## CdAl4O7 in C2/c
r2SCAN meta-GGA results
lattice parameter along the a axis: 12.63 Å
b-axis length: 8.864 Å
cell parameter along the c axis: 5.422 Å
ρ: 3.771 g/cm^3
mean nearest-neighbor separation: 1.791 Å
conventional unit-cell parameter β: 105.4 degrees